compound	space group	functional	states at the Fermi level per eV per atom of its element (Hf 5d)	states at the Fermi level per eV per atom of its element (Ti 3d)	states at the Fermi level per eV per atom of its element (Ru 4d)
HfTiRu	Amm2, no. 38	r²SCAN	0.63	0.92	0.23